Computed values

formula; symmetry; system; functional; remark; result
ordered Ta0.5Nb0.5Al3; #65; neutral niobium vacancy (V_Nb), in-plane biaxial strain of -0.75%, (010)-oriented ({001} in the tetragonal setting), supercell size 32 atoms; r2SCAN+SOC; -; electronic density of states near the Fermi level (within about 0.4 eV) 0.225 states/eV per atom
WTi3C2; #46; neutral carbon vacancy (V_C) (next to 4 Ti and 2 W), 24-atom supercell; PBE; -; electronic density of states near the Fermi level (within about 0.4 eV) 0.697 states/eV per atom
PtIr; #166; neutral platinum vacancy (V_Pt), 32-atom supercell; MS2; -; electronic density of states near the Fermi level (within about 0.4 eV) 1.258 states/eV per atom
L12 Au3Pt; -; substitutional nickel on the platinum site (Ni_Pt), sublattice concentration 1/8; PBEsol; doubtful; electronic density of states near the Fermi level (within about 0.4 eV) 0.493 states/eV per atom
Pt4Ge3Si3; P-6m2; neutral Ge vacancy (7-fold site), 30-atom cell; PW91; -; electronic density of states near the Fermi level (within about 0.4 eV) 0.334 states/eV per atom
TiHfN; #65; neutral titanium vacancy (V_Ti), 24-atom supercell; LDA; -; electronic density of states near the Fermi level (within about 0.4 eV) 0.572 states/eV per atom
ZrHf2Se5Te; -; neutral antisite zirconium on the selenium sublattice (Zr_Se) (site 4 of 5) in a sheet, 27-atom supercell; LDA; -; electronic density of states near the Fermi level (within about 0.4 eV) 0.377 states/eV per atom
Sn3Na; #221; -; revTPSS; -; electronic density of states near the Fermi level (within about 0.4 eV) 0.453 states/eV per atom
PdLi; #187; -; vdW-DF-C09; -; electronic density of states near the Fermi level (within about 0.4 eV) 0.309 states/eV per atom
Nb2TaHf2C5; #12; -; WC; -; electronic density of states near the Fermi level (within about 0.4 eV) 0.301 states/eV per atom
PdTiMoS6; Cm; Se substituting for S (site 1 of 6), 1 in 30; optB88-vdW; -; electronic density of states near the Fermi level (within about 0.4 eV) 0.248 states/eV per atom
MnFeCo3Ni3; R-3m; neutral Fe-on-Mn antisite, 32-atom cell; PBEsol; -; "electronic density of states near the Fermi level (within about 0.4 eV) 1.054 states/eV per atom; degree of spin polarisation around EF -31.02 %; largest on-site spin moment 2.780 μB"